{"compound": "C11H16N6O6", "space_group": "P-1", "method": "DFT-HSE06", "computed band gap [eV]": 4.63}
{"compound": "monoclinic Ni6CuZn2", "space_group": "C2/m", "method": "DFT-r2SCAN", "quadrupole coupling size (Zn) [MHz]": 2.30, "highest NQR line (Zn) [MHz]": 0.689}